compound, symmetry, method, energy of mixing from W2Ru5Cu and Mo2Ru5Cu in the Amm2 structure [meV/atom]
orthorhombic CuRu5WMo, Amm2, PET-OMAD-S (machine-learned potential), 0.576